Computed values

1. a Si vacancy near the interface of SiO2 on Si(001) (model 3), 8.8 Å into the Si from interface 2, at a site bonded to 4 Si: HSE (remark: one site in one model; this method missed its lab check) vertical trap level ET − EV(Si) for charge +1 → 0 0.31 eV, structural relaxation energy after vertical charging, q = +1 to q = 0 0.30 eV, mass-weighted distortion ΔQ (+1/0) 6.4 amu^½ Å